Crystal, Symmetry, Theory, Lattice constant a [Å], Lattice constant b [Å], Lattice constant c [Å], Density [g/cm³], Mean distance to the nearest neighbour [Å]
orthorhombic Ba3Ni, "Cmmm, #65", r2SCAN meta-GGA, 6.407, 13.87, 4.441, 3.961, 3.071